First-principles data

At the HSE06 hybrid DFT level, Rh on Al's site in GaAlSb2 in P-4m2 (an ordered alloy) (remark: a lower state may be missing) shows a highest thermodynamically stable charge state of 1 e.

According to DD-RSH-CAM, a phosphorus-for-selenium substitution (PSe) in Zn4SeS3 in P-43m (alloy with ordered site occupancies) (remark: a charge may not be stable; a further charge may be stable; this method missed its lab check) has a highest thermodynamically stable charge state of 3 e.